Calculated properties

formula & space group & system & method & remark & result \\
\hline
the reaction Si2H6* + I* → SiH3SiH2* + HI* on Mo(111) & - & - & r2SCAN+rVV10//rev-vdW-DF2 & not checked against measurements & reaction energy E$_{rxn}$, non-interacting separate adsorbates 0.89 eV \\
O_i defect in amorphous In-Ga oxide, cation ratio In:Ga = 1:1 & - & at a site where it rests at charge 0 as a peroxide ion, with O bonded to Ga at 1.97 Å, In at 2.23 Å, In at 2.53 Å, and O bonded to Ga at 1.85 Å, In at 2.34 Å & HSE06 (relaxed in HSE06) & a learned potential made the glass; not checked against measurements, and a related check on crystals missed; the RPA puts such levels lower in energy; one site in one model & (0/2-) defect level below the bottom of the conduction band 1.16 eV \\
amorphous InGaZnO$_{4}$ & - & 10 non-hydroxyl O atoms (those within 4 Å of the defect) at interstitial H (charge -1; as a hydroxyl; nearest metals Zn at 2.4 Å, Zn at 2.5 Å, In at 2.6 Å, Zn at 3.0 Å and Ga at 3.4 Å) & r2SCAN & not checked against measurements; a learned potential made the glass; metals trap two of the electrons, and in HSE06 such forms are almost never as stable as charge +1; without the cell's charged background, about 0.2 eV higher per unit of positive charge & mean O 1s binding energy shift in the initial-state approximation, relative to the same atoms without the defect -0.25 eV \\
non-crystalline In-Ga oxide of metal composition In:Ga = 1:2 & - & O atom (bonded to 3 Ga; 2.53 Å from the defect) at interstitial H (charge +1; as a hydroxyl; nearest metals Ga at 2.5 Å, Ga at 2.5 Å, Ga at 2.7 Å, Ga at 3.3 Å and Ga at 3.5 Å) & r2SCAN & such values missed their lab check; a learned potential made the glass & ¹⁷O quadrupole coupling C_Q (eQV_zz/h) 5.89 MHz; EFG tensor asymmetry 0.66 \\
amorphous In-Ga-Zn oxide (In:Ga:Zn = 1:1:4) & - & O atom (neighbours Ga at 1.82 Å (which has 4 O), Zn at 1.95 Å (4 O), In at 2.16 Å (5 O)), defect-free, quenched sample 3, 1 eV broadening, energy scale calibrated to ZnO's measured peak & r2SCAN with a full core hole & such values missed their lab check; a learned potential made the glass & leading-edge position of the O K-edge XAS at σ$_{abs}$ = 0.25 Mb 531.90 eV; O K-edge XAS centroid (528–548 eV) 538.48 eV; E$_{peak}$ (O K-edge XAS, peak 1 of 4) 533.2 eV; energy of the 2nd of 4 maxima in the oxygen K-edge X-ray absorption spectrum 535.9 eV; energy of the 3rd of 4 absorption maxima at the oxygen K edge 542.9 eV; O K-edge XANES peak energy (peak 4 of 4) 545.9 eV \\
Si2N2O & Cmc21 & P on Si's site next to interstitial H, charge -1, spin 1/2, about C1 symmetry, nucleus: P with 1 O at 1.63 Å and 1 N at 1.76 Å, part of the defect and with the most spin & r2SCAN on HSE06 geometries & this charge is never the stable one & atomic spin population (Voronoi partitioning) 0.668 electrons \\
stack of amorphous Al2O3 on β-Ga2O3(-201) & - & interface number 1 & HSE06 & one small model of the interface; this method missed its lab check & valence band offset (VBM of β-Ga2O3 less that of amorphous Al2O3) -0.68 eV; conduction band offset (CBM of amorphous Al2O3 less that of β-Ga2O3) 1.93 eV \\
polar Pca2₁ orthorhombic ZrO$_{2}$ & - & +1% biaxial strain in the (001) plane of the film & r2SCAN+rVV10 & - & calculated density 5.953 g/cm3; ω$_{eff}$ of the polar phonons 297 cm⁻¹ \\
amorphous In-Ga-Zn oxide (In:Ga:Zn = 3:1:1) & - & In atom (with a share of the trapped electrons; neighbours O at 2.13, 2.14, 2.18 and 2.22 Å; nearest metal In at 3.24 Å; 1.91 Å from the defect) at an O vacancy (charge 0; the missing O was bonded to 3 In; nearest metals In at 1.9 Å, In at 1.9 Å, In at 2.0 Å, Ga at 3.5 Å and In at 3.8 Å) & r2SCAN & a learned potential made the glass & number of s electrons gained within the atom's sphere on introducing the defect 0.06 \\
monoclinic (P21/c) HfO2 with Sb on 18.8% of the cation sites and compensating vacancies on 4.69% of the O sites & - & stress-free, one quasi-random Hf26Sb6O61 cell & PBEsol & not checked against measurements & shortest lattice parameter of the pseudocubic cell 5.153 Å; intermediate pseudocubic lattice parameter 5.182 Å; longest edge of the pseudocubic cell 5.378 Å \\
TiAl$_{3}$ (titanium trialuminide) & I4/mmm & Li diffusion via vacancies, replacing aluminum, paired with a vacancy on the Al sublattice, rich limits from elemental solids or vacancy formation energy falling to zero, secondary compounds ignored & PBEsol on r2SCAN geometries & the same calculation in r2SCAN missed its lab check; an upper bound; diffusion in real samples may be far faster & activation energy of diffusion with equilibrium vacancies, Ti-rich 2.82 eV; activation energy of diffusion with equilibrium vacancies, Al-rich 3.35 eV \\
a-Al$_{2}$O$_{3}$ with a surface OH coverage of 7.2 per nm² & - & MoCl5 adsorbed on a full inhibitor layer of 1,3-diisopropylimidazol-2-ylidene (bound by IiPr → IiPr*; 0.9 per nm²), 1.11 nm² supercell & transition-state theory on r2SCAN+rVV10 & not checked against measurements; one patch of a glass that a learned potential made; the slab has a lower form; with estimated vibrations & Arrhenius activation energy of molecular desorption at 400 °C 1.98 eV; log10(ν$_{des}$ / s⁻¹) for desorption of the intact molecule at 400 °C 19.4; log10[k$_{des}$,mol (s⁻¹)] at 250 °C 0.4; log10[k$_{des}$,mol (s⁻¹)] at 400 °C 4.6; log10[k$_{des}$,mol (s⁻¹)] at 550 °C 7.3 \\
gas-phase reaction GeH3(NEt2) → GeH2 + HNEt2 & - & - & ωB97M-V//PBE0-D3(BJ) & not checked against measurements & ΔH^‡(298 K), single step 214.8 kJ/mol; one-step Gibbs energy of the transition state relative to the reactants at 298 K and 1 bar 215 kJ/mol; one-step Gibbs energy of the transition state relative to the reactants at 500 K and 1 bar 215 kJ/mol; one-step Gibbs energy of the transition state relative to the reactants at 700 K and 1 bar 215 kJ/mol \\
dissociation of adsorbed SiF$_{3}$ into adsorbed SiF$_{2}$ and F on Rh(211) & - & - & harmonic transition-state theory on rev-vdW-DF2 & this method missed its lab check on barriers & log10 of the forward rate constant in s⁻¹ at 200 °C 4.9; log10 of the forward rate constant in s⁻¹ at 300 °C 6.2; log10 of the forward rate constant in s⁻¹ at 400 °C 7.2; 300 °C reverse rate constant per site at unit coverages, log10(k/s⁻¹) 8.7 \\
amorphous sp² network of BN & - & one N2 molecule & r2SCAN+rVV10 & not checked against measurements; the glass is a bond-switching model; for the intact gas, which may also react with the glass; may be too low, as a cell with no path isn't counted & gas permeation barrier, taken as the maximum insertion energy along the easiest path through the glass with respect to the free gas (median of 3 supercells) 1.60 eV; zero-point-corrected permeation barrier (maximum along the most favorable pathway through the glass, referenced to the isolated gas-phase species, median of 3 simulation cells) 1.66 eV; migration barrier from the lowest-energy site to the highest saddle point on the most favorable path through the glass, median across 3 simulation cells 1.56 eV; diffusion activation barrier E$_{D}$ with zero-point vibrational energy (deepest well to the highest point on the easiest path through the amorphous matrix, median for 3 cells) 1.58 eV \\
the gas-phase dissociation IrMeCl3 → IrMeCl2 + Cl & - & - & r2SCAN-D4//ωB97X-D3(BJ) & not checked against measurements & dissociation energy at 0 K 2.56 eV \\